formula & symmetry & lab value & theory & result \\
\hline
orthorhombic cobaltous oxide (CoO) & Cmc2_1 & CoO (phase not stated): density 6.45 g/cm³ (cubic) & DFT (PBEsol) & unit cell dimension a 3.106 Å; b-axis length 5.098 Å; c 5.293 Å; theoretical density 5.939 g/cc; average nearest-neighbour interatomic distance 1.887 Å \\
rhombohedral NbTaAg2O6 & R-3 & - & optB88-vdW & average electron effective mass 0.46 mₑ \\